Ca<sub>2</sub>In<sub>2</sub>O<sub>5</sub> [Pnma] | HSE06 | lattice thermal conductivity along the most conductive direction at 300 K from the Boltzmann transport equation with HSE06: 4.37 W m⁻¹ K⁻¹
Sr<sub>3</sub>Ga<sub>2</sub>N<sub>4</sub> [Pnna] | HSE06 | lattice thermal conductivity along the most conductive direction at 300 K from the Boltzmann transport equation with HSE06: 3.18 W m⁻¹ K⁻¹